DFT results

When Mg3MoO6 (space group #148) (temperature: 600) is calculated with Boltzmann equation in PET-MAD, on a structure that the potential relaxed and DFT didn't, the mean width of the phonons, as a share of their frequency, at 600 K by the Boltzmann equation in a learned potential is 10.85 %.